According to r2SCAN, Y$_4$SiS$_3$ (No. 139) has an Y 4d contribution to N(E$_F$) in states per eV per Y atom of 0.50, a Si 3p contribution to N(E$_F$) in states per eV per Si atom of 0.16 and a S 3p contribution to N(E$_F$) in states per eV per S atom of 0.059.